First-principles data

Formula; Space group; System; Theory; Substitution energy [eV]
Bi2Mg2NaK; P4mm, no. 99; arsenic replacing bismuth (As_Bi) (site 1 of 2), sublattice concentration 1/8; MACE-MPA-0 (machine-learned potential); -0.47